Simulation summary

| Crystal | Space group | lab value | Functional | Computed electronic band gap [eV] |
|---|---|---|---|---|
| monoclinic MnSb2S4 | C2/m | MnSb2S4 (phase not stated): band gap = 1.0 eV (600 to 750 K, thermal gap, electrical conductivity) | hybrid DFT (HSE06) | 1.82 |
| Ba6ON2F3 | C2/m | - | DFT (r2SCAN) | 0.00 |
| CrMnN2 | P63/mmc | - | hybrid DFT (HSE06) | 0.00 |
| C18H13Cl2N3OS | P-1 | - | r2SCAN+rVV10 | 2.92 |
| clinoenstatite (magnesium metasilicate) | P21/c | MgSiO3 (enstatite, Pbca): band gap = 8.8 eV (300 K, normal-incidence specular reflectance) | hybrid DFT (HSE06) | 6.72 |
| Aurivillius-phase calcium bismuth tantalate | Cmc21 | - | hybrid DFT (HSE06) | 4.28 |
| NpNa2S3 | C2/m | - | hybrid DFT (HSE06) | 2.59 |
| AcBN2 | P-1 | - | DFT (r2SCAN) | 2.42 |
| UHg2TlBr6 | Fm-3m | - | hybrid DFT (HSE06) | 1.64 |
| Ba2Fe2OS2F2 | I4/mmm | - | hybrid DFT (HSE06) | 3.18 |
| CaZr(PO4)2 | Pnma | - | hybrid DFT (HSE06) | 6.31 |
| ZrNiTeO6 | P-31c | - | hybrid DFT (HSE06) | 4.31 |